Computed values

Compound & System & Theory & Remark & Mixing energy relative to isostructural GeBiSbTe4 and SnBiSbTe4 sheets [meV per atom] \\
\hline
SnGeBi2Sb2Te8 & sheet & HSEsol & doubtful: it includes the strain energy of another functional's geometry & 1.928 \\